Formula	Space group	Case	Method	Remark	Result	measured
GeAs	R$\bar{3}$	-	r²SCAN	-	atomic volume 31.0 Å3/atom	-
Gd$_{2}$MgHfO$_{6}$	P2$_{1}$/m	-	r²SCAN	-	modulus of rigidity 84 GPa; Young's modulus 215 GPa	-
ordered Mg$_{0.25}$Zn$_{0.75}$Se	I$\bar{4}$2m	-	r²SCAN+rVV10	-	atomic volume 23.3 Å3/atom	-
Si$_{30}$BC$_{28}$N	P3	-	derived from HSE06, and from the study of doping limits (r²SCAN, against HSE06's band edges)	-	separation of the n-type and p-type Fermi-level pinning energies 0.01 eV	-
La4PdO7	C2/m	(100) surface	PET-MAD, on structures that it relaxed and DFT didn't	on (100), next to La and O	E$_{a}$(H$_{2}$(g) dissociative adsorption, MLIP//MLIP) 0.12 eV; MLIP activation barrier E$_{a}$ for dissociation of adsorbed H$_{2}$ at MLIP-optimized geometries 0.27 eV; transition-state energy for H$_{2}$ dissociation (MLIP energies and geometries) 0.12 eV; H$_{2}$ dissociation final-state energy E$_{FS}$ (adjacent fragments, ML potential energies and geometries) -0.76 eV	-
Ca$_{2}$HgO$_{2}$(O$_{2}$)	C2/m	-	r²SCAN	-	modulus of rigidity 17 GPa; Young's modulus 48 GPa	-
RaSrWO$_{5}$	Pnma	-	HSE	-	calculated E$_{g}$ 4.16 eV	-
InSe	I4/mcm	-	HSE06 with spin-orbit coupling	-	calculated E$_{g}$ 0.23 eV	InSe (phase not stated): band gap = 1.2 eV (direct, bulk)
RhVO$_{4}$	P2$_{1}$	-	r²SCANh	-	total magnetic moment per atom 0.00 μB per atom	-
Sc$_{2}$Fe$_{2}$RuAl	Cmcm	-	r²SCAN	-	maximum local moment m$_{max}$ 2.56 μ_B; net magnetization 0.00 T; abs((N_↑ − N_↓)/(N_↑ + N_↓)) at E$_{F}$ 0.00 %; energy by which FM order is favored over the best competing order -13 meV per magnetic atom	-
tetragonal BiOCl	P4/nmm	(001) surface	band alignment in G0W0 (on r²SCAN's bands)	-	E$_{vac}$ − E$_{VBM}$ at the G0W0 level 8.73 eV; electron affinity χ of the lowest-energy surface from G_0W_0 4.70 eV	-
Sm$_{2}$Te$_{3}$O$_{12}$	P$\bar{3}$m1	-	r²SCAN	-	modulus of rigidity 57 GPa; Young's modulus 146 GPa	-
K2GdBr5	Pnma, #62	(010) slab	r²SCAN	-	surface energy 0.21 J/m2	-
KZr2Ir2Pt2AlAs2	R3m	-	r²SCAN	-	atomic volume 20.5 Å3/atom	-
Lu2MnRhO6	P-1	-	HSE	-	calculated E$_{g}$ 2.37 eV	-
Hf7B10N2	P-3m1	-	r²SCAN	-	atomic volume 10.2 Å3/atom	-